According to PBEsol+DMFT, AlNTi₂ MAX phase ([0001], [112̄0] shear strain component = +2.25%) has a max. long-lived d moment (PM state) of 0.060 μ_B, a maximum instantaneous local moment of a d shell of 1.552 μ_B and a quasiparticle mass enhancement factor m*/mb of 1.163.

According to DFT-PBEsol, TaAs in I41md (at 4 GPa) has an elastic stiffness constant C44 of 99.39 GPa, a Poisson's ratio (Voigt–Reuss–Hill average) of 0.286, a polycrystalline longitudinal sound velocity of 5.234 km/s, an isotropic aggregate VS of 2.867 km/s and a Debye temperature from elastic constants of 372.0 K.